First-principles data

Sc5Pd3 in P4/mmm, (104) surface by DFT-r2SCAN => surface energy σ 1.24 J/m2
Dy3Ni4Si4 in Immm, (107) surface by RPBE => DFT-RPBE adsorption energy E_ads of N -1.05 eV
Ti3O4 in I4/mmm by DFT-r2SCAN => magnetization M 0.00 μB per atom
MgGa2GeN4 in I-42m by r2SCAN+rVV10 => magnetization M 0.00 μB per atom
(0001) MgGeTeO6 surface in P312 by r2SCAN+rVV10 => IP 6.98 eV
ordered Ba1.5Ca0.5Ge in Ibam by r2SCAN+rVV10 => ΔHf -0.65 eV/atom
ZrPtSn in F-43m by DFT-r2SCAN => elastic shear modulus 70 GPa, E 182 GPa
Zr5Pt3 in P6_3/mcm by DFT-r2SCAN => V/N 19.9 Å³/atom
Na3MoO4 in P-1 by r2SCAN+U => calculated VBM–CBM gap 1.74 eV
cubic double perovskite strontium chromium rhenium oxide by DFT-r2SCAN => elastic shear modulus 98 GPa, E 250 GPa
(105) Ti2V2Ru surface in I4/mmm by DFT-r2SCAN => workfunction 4.53 eV
Bi3AsTe6 in Cm by r2SCAN+D4 => density 7.20 g cm⁻³, energy above the lowest-energy combination of other phases 18 meV per atom